Calculated properties

Hg2Cd2S3Te (space group R3m) by DFT-PBEsol → ΔH_f -0.4 eV per atom
Sc3WRu4 (space group P4/mmm) by DFT (LDA) → ΔH_f -0.5 eV per atom
PtIn6 (space group P4/mmm) by hybrid DFT (HSE06) (remark: doubtful: it includes the strain energy of another functional's geometry) → ΔH_f -0.2 eV per atom
CsRbGa2S4 (space group C2) by r2SCAN+SOC → ΔH_f -1.2 eV per atom